At the r²SCAN level, In$_2$NOTi$_6$ [#225] (remark: doubtful: it includes the strain energy of another functional's geometry) shows a ΔE$_{mix}$ vs. Pm$\bar{3}$m Ti$_3$InN and Pm$\bar{3}$m Ti$_3$InO of -1.167 meV atom⁻¹.